vdW-DF predicts that SnMoS3Se (P3m1) has a calculated band-gap energy of 0.00 eV.

GGA-PBEsol gives LiAg2Sb (#225) a calculated band-gap energy of 0.00 eV.